BaMgAg2Al (space group F222), I-4m2 order; N12; calculated E_gap 0.00 eV
triclinic Al1 Ga1 Mo4 W2 (space group P1̄, no. 2), ordered Pmmm structure; r2SCAN meta-GGA; cell length a 4.930 Å; lattice parameter b 4.934 Å; lattice constant c 4.992 Å; volumetric mass density 11.60 g/cm^3; average nearest-neighbor distance ⟨d_NN⟩ 2.544 Å
scheelite-type potassium tetraoxotechnetate(VII), under biaxial strain of -0.8% in the (001) plane; DFT (PBEsol); ε_s 5.7
Ca2Ir2Al (space group Immm), +0.75% uniaxial strain along [001]; DFT (PBEsol); average volume per atom 20.2 Å³/atom
Sc2TiN3 (space group P-3m1), on the lattice of Sc2HfN3; HSE06 hybrid DFT; calculated E_gap 0.00 eV
monoclinic Hf1 Ni3 Si4 (space group Pm, no. 6); DFT (PBEsol); ΔE_f -0.50 eV/atom
carbon dioxide-III, under biaxial strain of +1.5% in the (010) plane; PET-MAD-S 1.6+D3(BJ) (machine-learned potential); lowest zone-center optical phonon frequency (negative if imaginary) 52.20 cm⁻¹
tetragonal Ba1 Fe2 O5 Y1 (space group P4/mmm, no. 123); OFR2 (remark: not the ground state; doubtful: it includes the strain energy of another functional's geometry); ΔE_f -2.32 eV/atom
half-Heusler ErNiBi; LDA+U; max. atomic spin moment m_s 2.971 μB
monoclinic Al1 Cl6 Y1 (space group C2, no. 5); v2-sregTM (remark: doubtful); effective mass of electrons 1.37 m₀
cubic molybdenum(III) chloride (space group Pm3̄m, no. 221); DFT (PBEsol); index of refraction at 193 nm 1.223
orthorhombic Bi1 Na3 Se4 (space group Cmmm, no. 65); DFT (PBEsol); volumetric mass density 4.916 g/cm^3; average nearest-neighbor distance ⟨d_NN⟩ 2.916 Å; cell length a 9.528 Å; lattice parameter b 11.85 Å; lattice constant c 3.554 Å; mean first-shell distance ⟨R⟩ for the Na site 3.010 Å
cubic Ag7 Cu1 (space group Fm3̄m, no. 225); LDA (VWN); electronic DOS in a window of about ±0.2 eV centered on the Fermi energy 0.286 states/eV per atom
trigonal Cd2 Te3 Zn1 (space group P3m1, no. 156); r2SCAN meta-GGA; single-crystal elastic constant C33 78.66 GPa; single-crystal elastic constant C44 14.39 GPa; isotropic Poisson ratio (VRH) 0.328; aggregate compressional wave velocity V_P 3.389 km/s; speed of sound (shear waves, polycrystal) 1.714 km/s; θ_D from the mean sound velocity 178.9 K
orthorhombic Al3 Ti2 W1 (space group Amm2, no. 38), +1.2% [001] uniaxial strain; DFT (PBEsol); average volume per atom 15.5 Å³/atom
tetragonal C1 Fe2 Sc1 Ti1 (space group P4/mmm, no. 123), lattice fixed to that of ScMnFe₂C; HSE03; net magnetization 0.87 Bohr magnetons per atom
tetragonal Ba2 O6 Ti1 Zr1 (space group P4/mmm, no. 123); SCAN; average volume per atom 13.8 Å³/atom
tetragonal Au2 Cu1 Zn1 (space group P4/mmm, no. 123); GAM (remark: doubtful); mean carrier speed at the Fermi energy 11.71 10⁵ m/s
CuGaSnSe4 (space group Imma), on the lattice of CuAlSnSe4; r2SCAN meta-GGA; energy at which optical absorption first reaches 10 per micrometre 1.364 eV; reflectance (589 nm) 31.07 %; index of refraction at 589 nm 3.366; optical extinction coefficient at a wavelength of 589 nm 0.686; index of refraction at 193 nm 1.797; optical extinction coefficient at a wavelength of 193 nm 2.316
cubic strontium hexafluorogermanate (space group Fm3̄m, no. 225); PBEsol+D3(BJ)-ATM; lowest zone-center optical phonon frequency (negative if imaginary) -36.66 cm⁻¹; orientationally averaged electronic relative permittivity ε_r,∞ 1.882; long-wavelength index of refraction (isotropic average) 1.372; n_e − n_o 0.000
NbRu3 (space group I4/mmm), -1.2% uniaxial strain along [001]; HSE06 hybrid DFT; calculated E_gap 0.00 eV [measured: unstrained NbRu3 (phase not stated): band gap = 0 eV (a metal, no gap)]
tetragonal Cu5 Mn1 P1 (space group P4/mmm, no. 123); SCAN; electronic DOS in a window of about ±0.2 eV centered on the Fermi energy 0.378 states/eV per atom; near-E_F spin polarization -8.97 %; max. atomic spin moment m_s 3.988 μB
WCr10 (space group C2/m), +1% biaxial strain in the (010) plane, other dimensions held; HSEsol; calculated E_gap 0.00 eV
orthorhombic Co1 Rh1 Si1 Ti1 (space group Cmmm, no. 65); r2SCAN meta-GGA; cell length a 5.490 Å; lattice parameter b 6.697 Å; lattice constant c 10.97 Å; volumetric mass density 7.833 g/cm^3; average nearest-neighbor distance ⟨d_NN⟩ 2.550 Å; shortest center-to-vertex distance in the Si coordination polyhedron 2.531 Å